- CrMo2W2C5 (Amm2): TPSS (remark: doubtful: it includes the strain energy of another functional's geometry) E_form -0.16 eV/atom